Calculated properties

amorphous MoO3 with 4.1 OH/nm² (model of the native oxide on Mo), reaction Mo(MeCp)(CO)2(NO) → Mo(CO)2(NO)* + MeCp* (Mo(MeCp)(CO)2(NO) = dicarbonyl(methylcyclopentadienyl)(nitrosyl)molybdenum), 1.46 nm² cell by r2SCAN+rVV10 (remark: a structure isn't fully relaxed; one patch of a glass that a learned potential made; other bonds change too) => Mo-O distance of the bond formed in the reaction, in the product geometry 2.16 angstrom, C-Mo distance of the bond formed in the reaction, in the product geometry 2.60 angstrom
wurtzite CoO(0001) with 5.7 bridging OH per nm² (a model of cobalt's native oxide), reaction Mo(PhEt)2 → Mo(PhEt)* + PhEt (Mo(PhEt)2 = bis(ethylbenzene)molybdenum), 1.40 nm² cell by r2SCAN+rVV10 => Mo-O distance of the bond formed in the reaction, in the product geometry 2.10 angstrom
GaN(0001), with OH on three in four of the top Ga atoms and H2O on the rest, reaction O-H* + MoO2Cl2 → O-MoO2Cl* + HCl, 1.05 nm² cell by r2SCAN+rVV10 (remark: other bonds change too; the polar slab has an unscreened field; the slab has a lower form) => Mo-O distance of the bond formed in the reaction, in the product geometry 1.84 angstrom
amorphous HfO2 with 6.7 OH per 100 Å² of surface, reaction O-H* + MoCp2H2 → O-MoH2(C5H5)* + CpH (MoCp2H2 = bis(cyclopentadienyl)dihydridomolybdenum), 1.19 nm² cell by r2SCAN+rVV10 (remark: one patch of a glass that a learned potential made) => Mo-O distance of the bond formed in the reaction, in the product geometry 1.87 angstrom
hydroxylated SiO2(101) in the α-cristobalite phase with 4.9 single (Q³) silanol sites per nm², reaction Mo(CO)6 → Mo(CO)5* + CO, 1.63 nm² cell by r2SCAN+rVV10 => Mo-O distance of the bond formed in the reaction, in the product geometry 2.33 angstrom